First-principles data

formula & space group & system & method & remark & result \\
\hline
baddeleyite-type TaNO & - & - & DFT (PBEsol) & doubtful & direction-averaged hole mass m$_{h}$ (harmonic mean) 1.191 m_e \\
Pb4 S1 Se1 Te2 & R3m & - & PET-OMAD-S (machine-learned potential) & - & heat of formation -0.27 eV atom⁻¹ \\
Ge3 Sn1 Te4 & Cm & - & GW (G₀W₀@PBE) & - & theoretical lowest direct band-gap energy E$_{dir}$ 0.350 eV \\
Cd5Se4Te & I-4m2 & - & DFT (PBEsol) & - & direction-averaged hole mass m$_{h}$ (harmonic mean) 0.115 m_e; G$_{H}$ 14.88 GPa; polycrystalline Young's modulus (Hill) 40.60 GPa; elastic tensor component C$_{11}$ 75.38 GPa; elastic tensor component C$_{12}$ 31.22 GPa \\
antifluorite Be$_{2}$Si & - & - & RPBE+D3 & - & density of electronic states g(E) within roughly 0.2 eV on either side of the Fermi level 0.138 states/eV per atom \\
GaAlP2 & P3m1 & at 2 GPa & DFT (PBE) & without LO-TO splitting & ω$_{max}$(Γ) 438 cm^-1 \\
N3 Nb1 Ta2 & P-62c & - & DFT (PBEsol) & - & bulk modulus B 319 GPa \\
WMoO6 & - & sheet, -1% biaxial strain in its plane & DFT (PBE) & doubtful & vacuum work function 8.58 eV \\
Ge3 N8 Si1 Sn2 & Pm & ε$_{biax}$ = +2% in the (001) plane, all other strains zero & DFT (PBE) & - & effective mass of electrons 0.19 m_e \\
Pt2CoVSi4 & Pm & - & PET-OMat-S (machine-learned potential) & - & bulk modulus B 166 GPa \\
Al1 B1 Sb2 & P-4m2 & - & DFT (PBE) & - & volume per atom 24.3 Å³/atom \\
h-BN & P63/mmc & -2% uniaxial strain along [11-20] & DFT-LDA & - & effective mass of electrons 0.51 m_e \\